Computed values

Formula; System; Functional; Remark; DOS within ~0.4 eV of EF [states/eV per atom]
Ta3Se5S; 2D sheet; revPBE; doubtful; 0.456
α-titanium sesquioxide; V_O^{0}, 40-atom cell; GGA-PBE; -; 0.536